VPtSe2Te2 (space group P-3m1); LDA (VWN); net magnetic moment μ: 0.17 μB/atom
FeCaSrGeO6 (space group P4/nmm); PBEsol; net magnetic moment μ: 0.36 μB/atom